First-principles data

Compound; Space group; System; Functional; Remark; Result
NpSi₃; P4/mmm; Sr-on-Np substitution, substituted fraction x = 1/8; r2SCAN; -; "density of states within about 0.4 eV of the Fermi level 0.633 states/eV per atom; spin polarisation near the Fermi level 11.39 %; largest spin moment on one atom 2.994 μB"
6R-TaS₂; -; Ca-on-Ta substitution (site 2 of 2), substituted fraction x = 1/8; rev-vdW-DF2; -; density of states within about 0.4 eV of the Fermi level 0.423 states/eV per atom
SrYGa; P4/nmm; neutral H interstitial, supercell of 24 atoms; r2SCAN; doubtful: the cells may differ in a second way, such as a distortion that only some of them made, so their differences needn't come from the stated change; density of states within about 0.4 eV of the Fermi level 0.451 states/eV per atom
Ba₃IrO₇; P4/mbm; -; r2SCAN; -; formation energy -1.96 eV/atom